First-principles data

Y3Au2Ge4 (C2/m), (010) surface, 6.6 Å film / r2SCAN meta-GGA / mean nearest-neighbour distance: 2.661 Å / slab thickness d between the centres of the outermost atoms: 4.663 Å / closest atom–atom distance: 2.421 Å